First-principles data

| Formula | Symmetry | System | Theory | Result |
|---|---|---|---|---|
| bismuth disulfide | C2/m, #12 | uniaxially strained by +0.8% along [100] | DFT (PBE) | conduction-band effective mass 0.36 m₀ |
| TaWMoS6 | - | sheet | r2SCAN+SOC | DOS near EF (about ±0.2 eV) 0.252 states/eV per atom |